- CsVSe₃ in C222₁, (110) surface, slab thickness = 19.4 Å: HISS work function φ 4.21 eV
- RuNiCuAl₂ in I4mm, (110) surface, slab thickness = 6.3 Å: HSE06 (remark: doubtful) work function φ 4.75 eV
- Al₂BAs₃, (010)-oriented slab, around 11 Å in thickness, indices relative to the ordered structure's axes, outermost As exchanged for Sb: r2SCAN+D3(BJ) work function φ 3.89 eV
- La₅RuTe₄ in I4/m, (001) surface, slab thickness = 12.8 Å: PBEsol work function φ 3.23 eV